Calculated properties

Ti2GeO6 (space group P42/mnm), n-type conduction by HSE06+SOC → Seebeck coefficient at 900 K and a carrier concentration of 1e+18 cm⁻³ -705 uV/K, Seebeck coefficient at 900 K and a carrier concentration of 1e+19 cm⁻³ -507 uV/K, Seebeck coefficient at 900 K and a carrier concentration of 1e+20 cm⁻³ -311 uV/K, Seebeck coefficient at 900 K and a carrier concentration of 1e+21 cm⁻³ -132 uV/K
Sb2S3 (space group P21/m), n-type conduction by r2SCAN+SOC (remark: The undoped crystal's own electrons and holes change the coefficient by 10 μV/K or more up to 10¹⁸ per cm³ at 900 K, and the second set's often at heavier doping and lower temperature too. Those values hang on the gap, and on giving electrons and holes the same relaxation time. r2SCAN usually makes a gap too narrow. HSE06 gives these bands a gap of 1.41 eV) → Seebeck coefficient at 900 K and a carrier concentration of 1e+18 cm⁻³ -608 uV/K, Seebeck coefficient at 900 K and a carrier concentration of 1e+19 cm⁻³ -464 uV/K, Seebeck coefficient at 900 K and a carrier concentration of 1e+20 cm⁻³ -272 uV/K, Seebeck coefficient at 900 K and a carrier concentration of 1e+21 cm⁻³ -110 uV/K
ZnSnAs2 (space group P-4m2), electrons by r2SCAN+SOC (remark: The undoped crystal's own electrons and holes change the coefficient by 10 μV/K or more up to 10¹⁸ per cm³ at 600 K and up to 10¹⁹ at 900 K, and the second set's often at heavier doping and lower temperature too. Those values hang on the gap, and on giving electrons and holes the same relaxation time. r2SCAN usually makes a gap too narrow. HSE06 gives these bands a gap of 0.42 eV) → Seebeck coefficient at 900 K and a carrier concentration of 1e+18 cm⁻³ -117 uV/K, Seebeck coefficient at 900 K and a carrier concentration of 1e+19 cm⁻³ -172 uV/K, Seebeck coefficient at 900 K and a carrier concentration of 1e+20 cm⁻³ -118 uV/K
GaAuO2 (space group R-3m), hole-type charge carriers by HSE06+SOC → Seebeck coefficient at 900 K and a carrier concentration of 1e+18 cm⁻³ 598 uV/K, Seebeck coefficient at 900 K and a carrier concentration of 1e+19 cm⁻³ 542 uV/K, Seebeck coefficient at 900 K and a carrier concentration of 1e+20 cm⁻³ 349 uV/K, Seebeck coefficient at 900 K and a carrier concentration of 1e+21 cm⁻³ 173 uV/K
Ag3AsO4 (space group R3c), holes by r2SCAN+SOC (remark: The undoped crystal's own electrons and holes change the coefficient by 10 μV/K or more up to 10¹⁸ per cm³ at 300 K, up to 10²⁰ at 600 K and up to 10²⁰ at 900 K, and the second set's often at heavier doping and lower temperature too. Those values, of which some even have their sign reversed, hang on the gap, and on giving electrons and holes the same relaxation time. r2SCAN usually makes a gap too narrow. HSE06 gives these bands a gap of 1.40 eV) → Seebeck coefficient at 900 K and a carrier concentration of 1e+18 cm⁻³ -198 uV/K, Seebeck coefficient at 900 K and a carrier concentration of 1e+19 cm⁻³ -188 uV/K, Seebeck coefficient at 900 K and a carrier concentration of 1e+20 cm⁻³ 74 uV/K, Seebeck coefficient at 900 K and a carrier concentration of 1e+21 cm⁻³ 211 uV/K
α-ThCl4, hole-type charge carriers by HSE06+SOC → Seebeck coefficient at 900 K and a carrier concentration of 1e+18 cm⁻³ 676 uV/K, Seebeck coefficient at 900 K and a carrier concentration of 1e+19 cm⁻³ 478 uV/K, Seebeck coefficient at 900 K and a carrier concentration of 1e+20 cm⁻³ 287 uV/K, Seebeck coefficient at 900 K and a carrier concentration of 1e+21 cm⁻³ 133 uV/K
Zr2BaO5 (space group C2/m), n-type conduction by r2SCAN+SOC → Seebeck coefficient at 900 K and a carrier concentration of 1e+18 cm⁻³ -664 uV/K, Seebeck coefficient at 900 K and a carrier concentration of 1e+19 cm⁻³ -466 uV/K, Seebeck coefficient at 900 K and a carrier concentration of 1e+20 cm⁻³ -271 uV/K, Seebeck coefficient at 900 K and a carrier concentration of 1e+21 cm⁻³ -99 uV/K
TiPtO4 (space group I41md), hole-type charge carriers by HSE06+SOC → Seebeck coefficient at 900 K and a carrier concentration of 1e+18 cm⁻³ 782 uV/K, Seebeck coefficient at 900 K and a carrier concentration of 1e+19 cm⁻³ 584 uV/K, Seebeck coefficient at 900 K and a carrier concentration of 1e+20 cm⁻³ 387 uV/K, Seebeck coefficient at 900 K and a carrier concentration of 1e+21 cm⁻³ 195 uV/K
C10H14B2CdCl4N2O4 (space group P-1), n-type conduction by HSE06+SOC → Seebeck coefficient at 900 K and a carrier concentration of 1e+18 cm⁻³ -737 uV/K, Seebeck coefficient at 900 K and a carrier concentration of 1e+19 cm⁻³ -539 uV/K, Seebeck coefficient at 900 K and a carrier concentration of 1e+20 cm⁻³ -340 uV/K, Seebeck coefficient at 900 K and a carrier concentration of 1e+21 cm⁻³ -141 uV/K
MgCaBaSb2 (space group Cmc21), n-type conduction by r2SCAN+SOC (remark: The undoped crystal's own electrons and holes change the coefficient by 10 μV/K or more up to 10¹⁸ per cm³ at 600 K and up to 10¹⁹ at 900 K, and the second set's often at heavier doping and lower temperature too. Those values hang on the gap, and on giving electrons and holes the same relaxation time. r2SCAN usually makes a gap too narrow. HSE06 gives these bands a gap of 0.64 eV) → Seebeck coefficient at 900 K and a carrier concentration of 1e+18 cm⁻³ -173 uV/K, Seebeck coefficient at 900 K and a carrier concentration of 1e+19 cm⁻³ -318 uV/K, Seebeck coefficient at 900 K and a carrier concentration of 1e+20 cm⁻³ -162 uV/K, Seebeck coefficient at 900 K and a carrier concentration of 1e+21 cm⁻³ -73 uV/K
Cd2As3I (space group C2/c), holes by r2SCAN+SOC (remark: The undoped crystal's own electrons and holes change the coefficient by 10 μV/K or more up to 10¹⁸ per cm³ at 900 K, and the second set's often at heavier doping and lower temperature too. Those values hang on the gap, and on giving electrons and holes the same relaxation time. r2SCAN usually makes a gap too narrow. HSE06 gives these bands a gap of 1.44 eV) → Seebeck coefficient at 900 K and a carrier concentration of 1e+18 cm⁻³ 663 uV/K, Seebeck coefficient at 900 K and a carrier concentration of 1e+19 cm⁻³ 515 uV/K, Seebeck coefficient at 900 K and a carrier concentration of 1e+20 cm⁻³ 321 uV/K, Seebeck coefficient at 900 K and a carrier concentration of 1e+21 cm⁻³ 140 uV/K
BeCdSn2As4 (space group I-42m), holes by r2SCAN+SOC (remark: The undoped crystal's own electrons and holes change the coefficient by 10 μV/K or more up to 10¹⁹ per cm³ at 600 K and up to 10²⁰ at 900 K, and the second set's often at heavier doping and lower temperature too. Those values, of which some even have their sign reversed, hang on the gap, and on giving electrons and holes the same relaxation time. r2SCAN usually makes a gap too narrow. HSE06 gives these bands a gap of 0.60 eV) → Seebeck coefficient at 900 K and a carrier concentration of 1e+18 cm⁻³ -120 uV/K, Seebeck coefficient at 900 K and a carrier concentration of 1e+19 cm⁻³ 36 uV/K, Seebeck coefficient at 900 K and a carrier concentration of 1e+20 cm⁻³ 244 uV/K, Seebeck coefficient at 900 K and a carrier concentration of 1e+21 cm⁻³ 111 uV/K